Computed values

At the DFT (r2SCAN) level, monoclinic NaCaSiO₃(OH) (P2₁, no. 4) shows a ρ of 2.80 g/cm3, an energy relative to the most stable decomposition products of -8 meV atom⁻¹ and a cohesive energy of the solid of 5.32 eV/atom.
According to r²SCAN+rVV10, monoclinic Au₂SbS₂ (C2/m, no. 12) has a ρ of 7.95 g/cm3, an energy relative to the most stable decomposition products of 34 meV atom⁻¹ and a cohesive energy of the solid of 3.46 eV/atom.
According to r²SCAN+rVV10, orthorhombic HfVGa (Imma, no. 74) has a ρ of 9.92 g/cm3, an energy relative to the most stable decomposition products of 40 meV atom⁻¹, a cohesive energy of the solid of 5.29 eV/atom and a total density of states (TDOS) at E_F of 0.60 per eV per atom.
At the r²SCAN+U level, orthorhombic Sr₂Fe₂O₅ (Fmmm, no. 69) shows a ρ of 4.94 g/cm3 and an energy relative to the most stable decomposition products of 27 meV atom⁻¹.
According to r²SCAN+U, triclinic Y₇InCr₈Te₈O₄₈ (P1̄, no. 2) has a ρ of 5.57 g/cm3 and an energy relative to the most stable decomposition products of 3 meV atom⁻¹.
At the r²SCAN+rVV10 level, orthorhombic Y₆GaS₄ (Cmcm, no. 63) shows a ρ of 4.86 g/cm3, an energy relative to the most stable decomposition products of -5 meV atom⁻¹, a cohesive energy of the solid of 5.62 eV/atom and a total density of states (TDOS) at E_F of 0.48 per eV per atom.
According to r²SCAN+rVV10, monoclinic IrN₂ (iridium pernitride) (P2₁/c, no. 14) has a ρ of 13.39 g/cm3, an energy relative to the most stable decomposition products of 256 meV atom⁻¹ and a cohesive energy of the solid of 5.47 eV/atom.
According to r²SCAN+rVV10, orthorhombic BiSbSe₃ has a ρ of 6.67 g/cm3, an energy relative to the most stable decomposition products of 10 meV atom⁻¹ and a cohesive energy of the solid of 3.04 eV/atom.
According to DFT (r2SCAN), Ti3Zn (P63/mmc) (no spin) has a ρ of 5.38 g/cm3, a cohesive energy of the solid of 3.97 eV/atom and a total density of states (TDOS) at E_F of 1.566 per eV per atom.
According to DFT (r2SCAN), monoclinic Al₁₆Sn₇VO₃₂ (Cm, no. 8) has a ρ of 3.91 g/cm3, an energy relative to the most stable decomposition products of 115 meV atom⁻¹ and a cohesive energy of the solid of 5.83 eV/atom.
According to r²SCAN+rVV10, BaIn2Te2S2 (Cccm) has a ρ of 4.87 g/cm3, an energy relative to the most stable decomposition products of 47 meV atom⁻¹ and a cohesive energy of the solid of 3.75 eV/atom.
At the DFT (r2SCAN) level, trigonal Au₂InGaO₄ (P3̄m1, no. 164) shows a ρ of 9.99 g/cm3, an energy relative to the most stable decomposition products of 70 meV atom⁻¹ and a cohesive energy of the solid of 4.13 eV/atom.
According to DFT (r2SCAN), orthorhombic Nd₂Ni₁₁BeGe₈ (Amm2, no. 38) (no spin) has a ρ of 8.35 g/cm3 and a total density of states (TDOS) at E_F of 0.659 per eV per atom.
According to DFT (r2SCAN), tetragonal Ca₂Ni₂H₅ (P4/mmm, no. 123) has a ρ of 3.93 g/cm3, an energy relative to the most stable decomposition products of 29 meV atom⁻¹, a cohesive energy of the solid of 3.28 eV/atom and a total density of states (TDOS) at E_F of 0.22 per eV per atom.
According to vdW-DF3-opt2, Zr2AsTe2 (R-3m) has a ρ of 6.66 g/cm3, an energy relative to the most stable decomposition products of -26 meV atom⁻¹ and a total density of states (TDOS) at E_F of 0.40 per eV per atom.
At the DFT (r2SCAN) level, orthorhombic Li₅Sr₂Pd₅ (Pmmm, no. 47) shows a ρ of 5.70 g/cm3, an energy relative to the most stable decomposition products of 22 meV atom⁻¹, a cohesive energy of the solid of 3.11 eV/atom and a total density of states (TDOS) at E_F of 0.26 per eV per atom.
At the r²SCAN+rVV10 level, Bi25O38 (P1) shows a ρ of 9.09 g/cm3, an energy relative to the most stable decomposition products of 36 meV atom⁻¹ and a cohesive energy of the solid of 4.03 eV/atom.
At the DFT (r2SCAN) level, hexagonal V₄AlGeC₂ (P6̄m2, no. 187) shows a ρ of 5.77 g/cm3, an energy relative to the most stable decomposition products of 4 meV atom⁻¹, a cohesive energy of the solid of 5.73 eV/atom and a total density of states (TDOS) at E_F of 0.42 per eV per atom.
According to vdW-DF3-opt2, rhombohedral Zr₅As₂Te₄ (R3̄m, no. 166) has a ρ of 7.01 g/cm3, an energy relative to the most stable decomposition products of 6 meV atom⁻¹ and a total density of states (TDOS) at E_F of 0.29 per eV per atom.
At the DFT (r2SCAN) level, hexagonal SrTl₂ (P6₃/mmc, no. 194) shows a ρ of 8.72 g/cm3, an energy relative to the most stable decomposition products of -47 meV atom⁻¹, a cohesive energy of the solid of 2.43 eV/atom and a total density of states (TDOS) at E_F of 0.18 per eV per atom.
At the DFT (r2SCAN) level, Pd (Fm-3m) shows a ρ of 11.78 g/cm3, an energy relative to the most stable decomposition products of 1 meV atom⁻¹, a cohesive energy of the solid of 4.09 eV/atom and a total density of states (TDOS) at E_F of 1.38 per eV per atom. As measured, it has a density of 12.1 g/cm³ (fcc (A1)) and a cohesive energy of 3.89 eV per atom (0 K).
At the DFT (r2SCAN) level, Fe2CoB2 (P4/mbm) shows a ρ of 7.36 g/cm3, an energy relative to the most stable decomposition products of 27 meV atom⁻¹, a cohesive energy of the solid of 5.52 eV/atom and a total density of states (TDOS) at E_F of 0.51 per eV per atom.
According to r²SCAN+D4, monoclinic Pt₂S₃ (platinum sesquisulfide) (C2/m, no. 12) has a ρ of 8.57 g/cm3 and an energy relative to the most stable decomposition products of 209 meV atom⁻¹.
At the r²SCAN+rVV10 level, Ruddlesden-Popper barium orthoplumbate (I4/mmm, no. 139) shows a ρ of 7.37 g/cm3, an energy relative to the most stable decomposition products of -21 meV atom⁻¹ and a cohesive energy of the solid of 4.97 eV/atom. When it is measured, the density is 7.34 g/cm³ (tetragonal).